First-principles data

Within scalar-relativistic r2SCAN, an isolated neutral I–W atom pair (lowest-lying state found, rV(r)/(Z_1Z_2) in atomic units) (remark: not checked against measurements; lacks spin-orbit coupling, which matters here) is found to have a screening function of the repulsive pair potential at 2 Å of 6.94e-05, a screening function of the repulsive pair potential at 2.2 Å of -5.7e-05 and a screening function of the repulsive pair potential at 2.4 Å of -0.000119.
Within scalar-relativistic r2SCAN, an isolated neutral Sc–Mo atom pair (lowest-lying state found, rV(r)/(Z_1Z_2) in atomic units) (remark: not checked against measurements) is found to have a screening function of the repulsive pair potential at 0.25 Å of 0.182, a screening function of the repulsive pair potential at 0.3 Å of 0.145, a screening function of the repulsive pair potential at 0.35 Å of 0.115, a screening function of the repulsive pair potential at 0.4 Å of 0.0911, a screening function of the repulsive pair potential at 0.45 Å of 0.0735 and a screening function of the repulsive pair potential at 0.5 Å of 0.0602.
Within scalar-relativistic r2SCAN, a system of two uncharged P atoms in free space (lowest-lying state found, rV(r)/(Z_1Z_2) in atomic units) (remark: not checked against measurements) is found to have a screening function of the repulsive pair potential at 0.4 Å of 0.137, a screening function of the repulsive pair potential at 0.45 Å of 0.113, a screening function of the repulsive pair potential at 0.5 Å of 0.0924, a screening function of the repulsive pair potential at 0.6 Å of 0.0636, a screening function of the repulsive pair potential at 0.7 Å of 0.0456 and a screening function of the repulsive pair potential at 0.8 Å of 0.0338.
an isolated neutral Cu–Os atom pair (lowest-lying state found, rV(r)/(Z_1Z_2) in atomic units) was studied in scalar-relativistic r2SCAN (remark: not checked against measurements), where its screening function of the repulsive pair potential at 0.8 Å equals 0.0107 and its screening function of the repulsive pair potential at 0.9 Å equals 0.00711.
Within scalar-relativistic r2SCAN, an isolated neutral P–In atom pair (lowest-lying state found, rV(r)/(Z_1Z_2) in atomic units) (remark: not checked against measurements) is found to have a screening function of the repulsive pair potential at 2 Å of -7.61e-05 and a screening function of the repulsive pair potential at 2.2 Å of -0.000327.
an isolated neutral Be–Lu atom pair (lowest-lying state found, rV(r)/(Z_1Z_2) in atomic units) was studied in scalar-relativistic r2SCAN (remark: not checked against measurements), where its screening function of the repulsive pair potential at 1 Å equals 0.00940, its screening function of the repulsive pair potential at 1.1 Å equals 0.00667, its screening function of the repulsive pair potential at 1.2 Å equals 0.00482, its screening function of the repulsive pair potential at 1.3 Å equals 0.00357, its screening function of the repulsive pair potential at 1.4 Å equals 0.00271 and its screening function of the repulsive pair potential at 1.5 Å equals 0.00209.
Within scalar-relativistic r2SCAN, an isolated neutral He–Sr atom pair (lowest-lying state found, rV(r)/(Z_1Z_2) in atomic units) (remark: not checked against measurements) is found to have a screening function of the repulsive pair potential at 1.3 Å of 0.0105, a screening function of the repulsive pair potential at 1.4 Å of 0.00799, a screening function of the repulsive pair potential at 1.5 Å of 0.00603, a screening function of the repulsive pair potential at 1.6 Å of 0.00456, a screening function of the repulsive pair potential at 1.8 Å of 0.00269 and a screening function of the repulsive pair potential at 2 Å of 0.00172.
Within scalar-relativistic r2SCAN, an isolated pair of neutral Al and K atoms (lowest electronic state found, the interaction energy over the bare nuclei's repulsion) (remark: not checked against measurements) is found to have a screening function of the repulsive pair potential at 0.9 Å of 0.0286, a screening function of the repulsive pair potential at 1 Å of 0.0223, a screening function of the repulsive pair potential at 1.1 Å of 0.0168, a screening function of the repulsive pair potential at 1.2 Å of 0.0124, a screening function of the repulsive pair potential at 1.3 Å of 0.00913 and a screening function of the repulsive pair potential at 1.4 Å of 0.00678.
Within scalar-relativistic r2SCAN, an isolated neutral He–Sc atom pair (lowest-lying state found, rV(r)/(Z_1Z_2) in atomic units) (remark: not checked against measurements) is found to have a screening function of the repulsive pair potential at 3.25 Å of 0.000385 and a screening function of the repulsive pair potential at 3.5 Å of 0.000267.
Within scalar-relativistic r2SCAN, an isolated neutral Li–C atom pair (lowest-lying state found, rV(r)/(Z_1Z_2) in atomic units) (remark: not checked against measurements) is found to have a screening function of the repulsive pair potential at 0.05 Å of 0.754, a screening function of the repulsive pair potential at 0.07 Å of 0.683, a screening function of the repulsive pair potential at 0.1 Å of 0.598, a screening function of the repulsive pair potential at 0.125 Å of 0.540, a screening function of the repulsive pair potential at 0.15 Å of 0.490 and a screening function of the repulsive pair potential at 0.2 Å of 0.404.
Within scalar-relativistic r2SCAN, an isolated pair of neutral S and I atoms (lowest electronic state found, the interaction energy over the bare nuclei's repulsion) (remark: not checked against measurements) is found to have a screening function of the repulsive pair potential at 1.2 Å of 0.00701, a screening function of the repulsive pair potential at 1.3 Å of 0.00504, a screening function of the repulsive pair potential at 1.4 Å of 0.00349, a screening function of the repulsive pair potential at 1.5 Å of 0.00230, a screening function of the repulsive pair potential at 1.6 Å of 0.00142 and a screening function of the repulsive pair potential at 1.8 Å of 0.000318.
an isolated neutral S–Pt atom pair (lowest-lying state found, rV(r)/(Z_1Z_2) in atomic units) was studied in scalar-relativistic r2SCAN (remark: not checked against measurements), where its screening function of the repulsive pair potential at 0.7 Å equals 0.0222, its screening function of the repulsive pair potential at 0.8 Å equals 0.0154 and its screening function of the repulsive pair potential at 0.9 Å equals 0.0105.
Within scalar-relativistic r2SCAN, an isolated neutral Ta–Os atom pair (lowest-lying state found, rV(r)/(Z_1Z_2) in atomic units) (remark: not checked against measurements; lacks spin-orbit coupling, which matters here) is found to have a screening function of the repulsive pair potential at 1.1 Å of 0.00219, a screening function of the repulsive pair potential at 1.2 Å of 0.00140, a screening function of the repulsive pair potential at 1.3 Å of 0.000867, a screening function of the repulsive pair potential at 1.4 Å of 0.000503, a screening function of the repulsive pair potential at 1.5 Å of 0.000257 and a screening function of the repulsive pair potential at 1.6 Å of 9.24e-05.
Within scalar-relativistic r2SCAN, an isolated neutral Be–Mg atom pair (lowest-lying state found, rV(r)/(Z_1Z_2) in atomic units) (remark: not checked against measurements) is found to have a screening function of the repulsive pair potential at 0.05 Å of 0.719, a screening function of the repulsive pair potential at 0.07 Å of 0.646, a screening function of the repulsive pair potential at 0.1 Å of 0.554, a screening function of the repulsive pair potential at 0.125 Å of 0.488, a screening function of the repulsive pair potential at 0.15 Å of 0.431 and a screening function of the repulsive pair potential at 0.2 Å of 0.343.
Within scalar-relativistic r2SCAN, an isolated neutral Si–Ir atom pair (lowest-lying state found, rV(r)/(Z_1Z_2) in atomic units) (remark: not checked against measurements) is found to have a screening function of the repulsive pair potential at 0.25 Å of 0.162, a screening function of the repulsive pair potential at 0.3 Å of 0.124, a screening function of the repulsive pair potential at 0.35 Å of 0.0970, a screening function of the repulsive pair potential at 0.4 Å of 0.0772, a screening function of the repulsive pair potential at 0.45 Å of 0.0617 and a screening function of the repulsive pair potential at 0.5 Å of 0.0494.
Within scalar-relativistic r2SCAN, an isolated pair of neutral Mo and Tl atoms (lowest electronic state found, the interaction energy over the bare nuclei's repulsion) (remark: not checked against measurements; lacks spin-orbit coupling, which matters here) is found to have a screening function of the repulsive pair potential at 1.1 Å of 0.00412, a screening function of the repulsive pair potential at 1.2 Å of 0.00298, a screening function of the repulsive pair potential at 1.3 Å of 0.00218, a screening function of the repulsive pair potential at 1.4 Å of 0.00160, a screening function of the repulsive pair potential at 1.5 Å of 0.00115 and a screening function of the repulsive pair potential at 1.6 Å of 0.000823.
Within scalar-relativistic r2SCAN, an isolated pair of neutral He and O atoms (lowest electronic state found, the interaction energy over the bare nuclei's repulsion) (remark: not checked against measurements) is found to have a screening function of the repulsive pair potential at 2 Å of 0.00112, a screening function of the repulsive pair potential at 2.2 Å of 0.000513 and a screening function of the repulsive pair potential at 2.4 Å of 0.000226.
Within scalar-relativistic r2SCAN, an isolated pair of neutral Ca and Sr atoms (lowest electronic state found, the interaction energy over the bare nuclei's repulsion) (remark: not checked against measurements) is found to have a screening function of the repulsive pair potential at 0.6 Å of 0.0435, a screening function of the repulsive pair potential at 0.7 Å of 0.0319, a screening function of the repulsive pair potential at 0.8 Å of 0.0236, a screening function of the repulsive pair potential at 0.9 Å of 0.0174, a screening function of the repulsive pair potential at 1 Å of 0.0129 and a screening function of the repulsive pair potential at 1.1 Å of 0.00971.
Within scalar-relativistic r2SCAN, an isolated neutral B–Re atom pair (lowest-lying state found, rV(r)/(Z_1Z_2) in atomic units) (remark: not checked against measurements; lacks spin-orbit coupling, which matters here) is found to have a screening function of the repulsive pair potential at 0.7 Å of 0.0245, a screening function of the repulsive pair potential at 0.8 Å of 0.0165, a screening function of the repulsive pair potential at 0.9 Å of 0.0110, a screening function of the repulsive pair potential at 1 Å of 0.00723, a screening function of the repulsive pair potential at 1.1 Å of 0.00453 and a screening function of the repulsive pair potential at 1.2 Å of 0.00259.
an isolated neutral S–Rh atom pair (lowest-lying state found, rV(r)/(Z_1Z_2) in atomic units) was studied in scalar-relativistic r2SCAN (remark: not checked against measurements), where its screening function of the repulsive pair potential at 2 Å equals -0.000748.
Within scalar-relativistic r2SCAN, an isolated neutral Kr–Zr atom pair (lowest-lying state found, rV(r)/(Z_1Z_2) in atomic units) (remark: not checked against measurements; r2SCAN's free Zr atom has a configuration that isn't the lowest in CCSD(T)) is found to have a screening function of the repulsive pair potential at 2.8 Å of 1.43e-05 and a screening function of the repulsive pair potential at 3 Å of 9.4e-07.
an isolated neutral Te–Pt atom pair (lowest-lying state found, rV(r)/(Z_1Z_2) in atomic units) was studied in scalar-relativistic r2SCAN (remark: not checked against measurements), where its screening function of the repulsive pair potential at 0.4 Å equals 0.0596, its screening function of the repulsive pair potential at 0.45 Å equals 0.0467, its screening function of the repulsive pair potential at 0.5 Å equals 0.0374, its screening function of the repulsive pair potential at 0.6 Å equals 0.0251, its screening function of the repulsive pair potential at 0.7 Å equals 0.0169 and its screening function of the repulsive pair potential at 0.8 Å equals 0.0114.
an isolated neutral F–Si atom pair (lowest-lying state found, rV(r)/(Z_1Z_2) in atomic units) was studied in scalar-relativistic r2SCAN (remark: not checked against measurements), where its screening function of the repulsive pair potential at 0.8 Å equals 0.0325, its screening function of the repulsive pair potential at 0.9 Å equals 0.0190, its screening function of the repulsive pair potential at 1 Å equals 0.00994, its screening function of the repulsive pair potential at 1.1 Å equals 0.00396, its screening function of the repulsive pair potential at 1.2 Å equals 7.21e-05 and its screening function of the repulsive pair potential at 1.3 Å equals -0.00241.
Within scalar-relativistic r2SCAN, an isolated neutral Ne–P atom pair (lowest-lying state found, rV(r)/(Z_1Z_2) in atomic units) (remark: not checked against measurements) is found to have a screening function of the repulsive pair potential at 1.4 Å of 0.00441, a screening function of the repulsive pair potential at 1.5 Å of 0.00356, a screening function of the repulsive pair potential at 1.6 Å of 0.00300, a screening function of the repulsive pair potential at 1.8 Å of 0.00233, a screening function of the repulsive pair potential at 2 Å of 0.00143 and a screening function of the repulsive pair potential at 2.2 Å of 0.000840.